Computed values

[MACE-MPA-0 (machine-learned potential)] Sn2CaBaO6 (Imm2, orthorhombic): mean atomic volume = 13.9 Å³/atom